When InCl (Cmcm, #63) (ε_biax = +0.75% in the (001) plane) is calculated with r2SCAN, the theoretical VBM–CBM gap is 1.4 eV.
When TaNbN2 (Cmc21) is calculated with PBEsol+DMFT, the largest lasting magnetic moment of any d shell in the paramagnetic regime is 0.000 Bohr magnetons, the max. instantaneous d moment is 1.564 Bohr magnetons and the quasiparticle mass enhancement is 1.042.